Formula & Case & Theory & Remark & log10 of the forward rate constant in s⁻¹ at 200 °C & log10 of the forward rate constant in s⁻¹ at 300 °C & log10 of the forward rate constant in s⁻¹ at 400 °C \\
\hline
SiCl$_4$* → SiCl$_3$* + Cl* on a NiSi(111) slab (Ni/Si-terminated) with a preadsorbed EtCp coverage of 1.9 nm⁻² & A = 1.54 nm² & harmonic transition-state theory on RPBE//rev-vdW-DF2 & may be too fast, as any rise to the separated fragments isn't counted; the reactant is unbound in this method, so this means little & 1.4 & 3.3 & 4.7 \\